Simulation summary

formula, symmetry, functional, calculated band gap Eg [eV]
Al4C2SSe, I-4, GW (G0W0@r2SCAN), 2.47